Crystal & System & Method & Remark & Result \\
\hline
H/Si(111) surface, H-covered everywhere but the reaction site & reaction SiH3Cl(g) → SiH3* + Cl* (dissociative adsorption) at two neighbouring top atoms (bare Si and bare Si), 1.15 nm² slab cell & rev-vdW-DF2//r²SCAN+rVV10 & r2SCAN+rVV10 missed its lab check on barriers & activation barrier (from the adsorbed state) -0.01 eV; transition-state energy (relative to the separated reactants) -0.31 eV; reverse barrier 2.34 eV; overall barrier (largest rise from any state to a later one) 0.00 eV \\
low-cristobalite SiO₂(101) with 4.9 single silanol groups per square nanometre & reaction O-H* + TaCl5 → O-TaCl4* + HCl (first ligand exchange), 1.63 nm² slab cell & RPBE//r²SCAN+rVV10 & r2SCAN+rVV10 missed its lab check on barriers & activation barrier (from the adsorbed state) 0.58 eV; transition-state energy (relative to the separated reactants) 0.77 eV; reverse barrier (from an intermediate) 0.56 eV; overall barrier (largest rise from any state to a later one, desorption included) 0.77 eV \\